Simulation summary

[PET-OMATPES (a learned potential)] Σ5(310) grain boundary in Co with S at interstitial site 1 and B at interstitial site 2: GB segregation energy E_seg per defect = -1.55 eV, grain boundary excess energy = -1.09 J/m2, grain-boundary free volume = 0.869 Å
[DFT-r2SCAN] a Σ7(123) grain boundary in W with H in hole 1: GB segregation energy E_seg per defect = -0.94 eV, grain-boundary free volume = 0.340 Å, area-specific resistance = 1.091 fΩ m²